- Ru(0001)-(1×1)-H with H in all fcc hollows, surface Ru atom (bonded to 3 H and 9 Ru, and to Al of the adsorbate; level with the adsorbate-free surface's top heavy atom) beside intact adsorbed AlH3(NMe3), θ = 0.99 nm⁻²: r2SCAN ΔSCF on r2SCAN+rVV10 geometries (remark: its lab check passed, but had no case like this) Ru 3d5/2 BE (vs. E_F, one-point calibration to experiment) 279.57 eV, ΔE_B(Ru 3d5/2) relative to the substrate line -0.43 eV, Ru 3d5/2 CLS in the initial-state approximation, relative to the substrate peak -0.38 eV, final-state contribution to the Ru 3d5/2 core-level shift relative to the substrate peak -0.05 eV